DFT results

When the band of the antisymmetric deformation of CH3 bonded to N (the higher in wavenumber of 2 such; 3 modes per cell) at the reacting site after the step O-H* + Hf(NEtMe)4 → O-Hf(NEtMe)3* + HNEtMe on Si(100)-(2×1) surface made up of H–Si–Si–OH dimers with all OH groups on one side of the row (1.2 nm² surface cell) is calculated with r²SCAN+rVV10 (remark: not checked against measurements; this method's intensities are noisy on Si and Ge, and weak ones by twofold or more; the product may have lower forms), the infrared intensity (per cell, field normal to the surface) is 5.8 km/mol.

When the band of the rock of CH3 bonded to N (mixed with the bend of CH bonded to two C and Hf; the 3rd highest in wavenumber of 3 such; 4 modes per cell) at the reacting site after the step O-H* + HfCp(NMe2)3 → O-Hf(C5H5)(NMe2)2* + HNMe2 on (101)-oriented alpha-cristobalite SiO2 with 4.9 Q3 Si-OH surface sites per nm² (1.6 nm² surface cell) is calculated with DFT (PBEsol) (remark: not checked against measurements; the product may have lower forms), the infrared intensity (per cell, field normal to the surface) is 40 km/mol.

We ran DFT (PBEsol) on the band of the N-H stretch of NH bonded to Mo and N (mixed with the antisymmetric N-H stretch of hydrogen-bonded NH2 bonded to N; one mode per cell) at the reacting site after the step N-MoF5* + N2H4 → N-MoF4(NHNH2)* + HF (earlier: MoF6 binds at N-H and loses F as HF; one surface proton had also moved) on (0001) face of beta-Si3N4 carrying 6.0 NH2 sites and 6.0 NH sites per nm² (1.5 nm² surface cell) (remark: not checked against measurements; the product may have lower forms) and found that its infrared intensity (per cell, field normal to the surface) is 0.6 km/mol.